[r2SCAN] Mg2ZnS2Se (Cmc21), (110) surface, 6.0 Å film: ionization potential (IP) = 6.54 eV
[PBEsol] Pb2TiNbO6 (P4/mmm, #123), Zr substituting for Ti (Zr(Ti)), 1 out of 4: N(E) within ~0.4 eV of E_F = 0.289 states/eV per atom
[PET-OMat-S (machine-learned potential)] CoNiCuSi (F-43m, #216), Mn substituting for Co (Mn(Co)), 1 out of 8: substitution energy E_sub = 0.35 eV
[B3LYP] ScGaAlN3 (P3m1), Ti substituting for Sc, 1 in 4 (remark: doubtful: a hybrid seldom loses a moment, so this one has probably kept a false state from its start): calculated largest E_g near the Fermi energy = 1.727 eV, calculated HOMO-LUMO gap = 0.000 eV, total spin magnetic moment of the cell = 0.000 μB, maximum local spin moment = 0.000 μB
[PBEsol] Ru5Rh, slab cut parallel to the (100) plane, film thickness ca. 12 Å, Miller–Bravais indices {10-11} in the hexagonal parent, Ni substitution at the outermost Ru positions: mean nearest-neighbour distance = 2.553 Å, height difference Δz between the highest and lowest atoms = 10.23 Å, distance from a substituent to the closest unsubstituted atom of the slab = 2.484 Å
[PBEsol] Sc4NiPt3Pd4Zn2Cd2 (Fmm2, #42): average volume per atom = 15.8 Å^3/atom
[PBEsol] TiTaMn (1 0 0) (I4mm, #107), 10.6 Å thick film: N(E) within ~0.2 eV of E_F = 0.902 states/eV per atom, spin polarisation in the vicinity of the Fermi level = 10.27 %, maximum local spin moment = 3.399 μB
[PET-OMat-S (machine-learned potential)] Sr3Al2SnGe (Imm2, #44), neutral Ge-on-Al antisite defect (Ge(Al)) (next to 1 Al and 2 Ge), relative to the pure elements, supercell of 35 atoms: formation energy = -0.17 eV
[r2SCAN+D3(BJ)] ZrPtSe3Te (Cm, #8): calculated band-gap energy = 0.00 eV
[r2SCAN] trirutile Ta2VO6, Sc substituting for vanadium (Sc(V)), 1 out of 4 (remark: not the ground state): substitution energy E_sub = -2.37 eV
[DD-r2SCANH] In8Te2Se3S3 (Pm, #6), neutral Se-on-S antisite defect (Se(S)) (site 2 of 3), 32 atoms/cell: calculated largest E_g near the Fermi energy = 1.598 eV, calculated HOMO-LUMO gap = 1.598 eV
[r2SCAN] hexagonal ZrPt3 (0001), 16.2 Å thick film: E_surf = 2.00 J/m^2
[r2SCAN-L] Ti3Si (Pm-3n): N(E) within ~0.4 eV of E_F = 1.419 states/eV per atom
[PBEsol] Cu2HgSiS4 (I-42m, #121): elastic Debye temperature θ_D = 299.9 K
[optPBE-vdW] D019 Fe3Ga (P63/mmc): N(E) within ~0.4 eV of E_F = 0.845 states/eV per atom, spin polarisation in the vicinity of the Fermi level = -0.88 %, maximum local spin moment = 2.113 μB; vs measured: Fe3Ga (Fm-3m): ordered moment = 1.5 μB (for Fe, 298 K, site A)
[HSE06] MnAlSi (0 0 1) (P4/nmm, #129), 11.4 Å thick film: N(E) within ~0.2 eV of E_F = 0.267 states/eV per atom, spin polarisation in the vicinity of the Fermi level = -6.36 %, maximum local spin moment = 3.359 μB